Calculated properties

Zr2Nb3Sn3 in #87
functional: DFT (r2SCAN)
shear modulus: 61 GPa
Young's modulus: 160 GPa

YSc2Ge in #63
functional: DFT (r2SCAN)
density: 4.41 g/cm³
energy above competing phases: 44 meV/atom
cohesive energy: 4.61 eV/atom
states at Fermi level: 0.90 per eV per atom